Computed values

* α-LiMgP: DFT-LDA energy of formation -0.80 eV/atom